DFT results

Crystal, Space group, Theory, Result
TlSrInF6, Imma, r2SCAN, "electrons per atom (filled shells, Tl 6s) 1.9; band centre from the valence band top (filled shells, Tl 6s) -1.41 eV; electrons per atom (filled shells, Tl 6p) 0.3; band centre from the valence band top (filled shells, Tl 6p) -2.00 eV; electrons per atom (filled shells, In 5s) 0.4; band centre from the valence band top (filled shells, In 5s) -5.03 eV"
BaPdAuZn, R3m, r2SCAN, "electrons per atom (filled shells, Ba 5p) 6.0; band centre from the Fermi level (filled shells, Ba 5p) -13.83 eV; electrons per atom (filled shells, Pd 4d) 9.6; band centre from the Fermi level (filled shells, Pd 4d) -2.68 eV; electrons per atom (filled shells, Au 5d) 9.8; band centre from the Fermi level (filled shells, Au 5d) -4.72 eV"
ushkovite (MgFe2(PO4)2(OH)2·8H2O), -, r²SCAN+U, "electrons per atom (filled shells, O 2p) 5.1; band centre from the valence band top (filled shells, O 2p) -3.32 eV"
MgAl2B28, Cm, r2SCAN, "electrons per atom (filled shells, Al 3p) 1.3; band centre from the valence band top (filled shells, Al 3p) -7.61 eV; electrons per atom (filled shells, B 2p) 2.4; band centre from the valence band top (filled shells, B 2p) -5.15 eV"
KVO2(SO4)·H2O, P212121, r2SCAN, "electrons per atom (filled shells, S 3p) 1.2; band centre from the valence band top (filled shells, S 3p) -6.03 eV; electrons per atom (filled shells, O 2p) 4.8; band centre from the valence band top (filled shells, O 2p) -2.75 eV"
Rb2Ag2GeSe4, Fddd, r²SCAN+rVV10, "electrons per atom (filled shells, Ge 4p) 2.3; electrons per atom (filled shells, Se 4p) 4.8; band centre from the valence band top (filled shells, Se 4p) -1.93 eV"
Au4InBiSb2, I4/mmm, r2SCAN, "electrons per atom (filled shells, Au 5d) 9.6; band centre from the Fermi level (filled shells, Au 5d) -4.72 eV; electrons per atom (filled shells, In 5s) 1.6; band centre from the Fermi level (filled shells, In 5s) -5.05 eV; electrons per atom (filled shells, In 5p) 1.9; band centre from the Fermi level (filled shells, In 5p) -3.72 eV"
AgNpTiO6, P-31c, r2SCAN, "electrons per atom (filled shells, Ti 3d) 1.9; band centre from the valence band top (filled shells, Ti 3d) -3.76 eV; electrons per atom (filled shells, O 2p) 4.6; band centre from the valence band top (filled shells, O 2p) -3.29 eV"